V3Mn3Sn2 in Amm2, no. 38 (+1.6% biaxial strain in the (001) plane) was studied in PBEsol, where its unit cell dimension a equals 4.424 Å, its b-axis lattice constant equals 5.618 Å, its c lattice constant equals 9.266 Å, its ρ equals 8.005 g/cm³, its average nearest-neighbour interatomic distance equals 2.405 Å and its distance from manganese to the closest atom in its first coordination shell equals 2.291 Å.

Dy6Co6P17 in I-43m, no. 217 was studied in PBE, where its unit cell dimension a equals 9.916 Å.

Na2Bi2Fe2O7 in P-3m1 was studied in PBE+U, where its unit cell dimension a equals 5.965 Å and its c lattice constant equals 8.019 Å.

BiNbSe4 in P-6m2, no. 187 (-3.6% biaxial strain in the (0001) plane) was studied in PBE+D3(BJ), where its unit cell dimension a equals 3.437 Å, its c lattice constant equals 13.41 Å, its ρ equals 7.476 g/cm³, its average nearest-neighbour interatomic distance equals 2.748 Å, its distance from selenium to the closest atom in its first coordination shell equals 2.598 Å and its longest Se–X distance (X = first-shell neighbor) equals 2.898 Å.

Within PBEsol, WNbAl10 in P312, no. 149 is found to have a unit cell dimension a of 4.920 Å, a c lattice constant of 8.933 Å, a ρ of 4.847 g/cm³, an average nearest-neighbour interatomic distance of 2.758 Å, a distance from tungsten to the closest atom in its first coordination shell of 2.746 Å and a longest W–X distance (X = first-shell neighbor) of 2.840 Å.

V2NbTa2C5 in Immm, no. 71 (+2.4% uniaxial strain along [010]) was studied in PBE, where its unit cell dimension a equals 3.085 Å, its b-axis lattice constant equals 4.488 Å, its c lattice constant equals 15.38 Å, its ρ equals 9.618 g/cm³, its average nearest-neighbour interatomic distance equals 2.162 Å and its distance from vanadium to the closest atom in its first coordination shell equals 2.141 Å.

GaB2P3 in Cmc21, no. 36 (+1.2% biaxial strain in the (100) plane) was studied in PBE, where its unit cell dimension a equals 3.372 Å, its b-axis lattice constant equals 18.29 Å, its c lattice constant equals 5.724 Å, its ρ equals 3.467 g/cm³, its average nearest-neighbour interatomic distance equals 2.048 Å and its distance from boron to the closest atom in its first coordination shell equals 1.991 Å.

Within PBEsol, SnGeSi4 in P-1 is found to have a unit cell dimension a of 6.904 Å, a b-axis lattice constant of 6.910 Å, a c lattice constant of 6.920 Å, a ρ of 3.736 g/cm³, an average nearest-neighbour interatomic distance of 2.392 Å and a distance from germanium to the closest atom in its first coordination shell of 2.387 Å.